Computed values

Calculations on a Vac_Zn center in Zn2GeSiN4 (P2_1, No. 4) (site 2a at 0.08 0 0.37) with r2SCAN with HSE06 band edges (remark: further charges may be stable) yield a ZPL (e⁻ capture at q = -1) of 2.45 eV, a Franck-Condon shift dFC for capture of an electron by a center of charge -1 of 0.68 eV, a mean phonon energy of the q → q − 1 electron-capture transition with q = -1 of 73 meV, a lower limit of the Huang-Rhys parameter for electron capture at q = -1 of 9.3, a classical barrier for electron capture by multiphonon emission at a center of charge -1 of 1.16 eV and a peak emission energy Eem for electron capture at charge -1 (if radiative) of 1.77 eV.

With r2SCAN, we obtain for the (110) surface plane of NaCl-type ScSe (top layer ScSe, then ScSe) a surface energy per unit area of 0.89 J/m2.

Calculations on the (011) surface plane of layered monoclinic GeSe2 (top layer 2 Se, then Se, Se, Ge and 2 Ge, from the bulk band edges) with r2SCAN+rVV10 yield an ionisation energy of 5.97 eV.

Calculations on a P_S center in RhSnS (P2_1/c, No. 14) (in the growth that favours it most) with r2SCAN with HSE06 band edges yield a formation energy with the Fermi level at midgap of 1.37 eV.

With r2SCAN, we obtain for the (10-10) surface of Mg2Pd3Sn (P-3m1) (ending in half a plane of PdSn over MgPd) an average surface stress (fxx + fyy)/2 (positive in tension) of 1.6 N/m.

With r2SCAN+U, we obtain for Fe5O8 (C2/m, No. 12) a hull distance of 83 meV/atom and a calculated density of 4.82 g/cc.

Calculations on a S_i center in low-temperature GeS2 (Fdd2, No. 43) with HSE06 (remark: From another starting structure this defect rearranged the whole cell, so a lower form exists, its energies are upper limits, and its levels may be wrong) yield an E(2+/0) - E_VBM of 0.85 eV and an E_CBM - E(2+/0) of 2.68 eV.

Calculations on the (100) surface plane of MnFeSi2 (P2_1, No. 4) (top layer Mn, then Si) with r2SCAN yield a displacement of surface manganese atoms away from the middle of the slab of 0.03 Å.

Calculations on the (101) surface of NaNb3O8 (Ibam) (ending in half a plane of O over O, from the bulk band edges) with r2SCAN yield a CBM depth below vacuum of 5.31 eV.

With r2SCAN, we obtain for the (311) surface plane of thiospinel CoRh2S4 (top layer 3 S, then S, from the bulk band edges) an ionisation energy of 5.58 eV.

Calculations on the (100) surface of Y2(CN2)3 (C2/m) (ending in N over C) with r2SCAN yield a calculated E_gap at the surface of 2.58 eV.

Calculations on the (101) surface plane of Rb2C6O4Br2·2H2O (P2_1/c, No. 14) (top layer Br, then a half-occupied layer of H and O, from the bulk band edges) with r2SCAN+rVV10 yield a CBM depth below vacuum of 3.54 eV.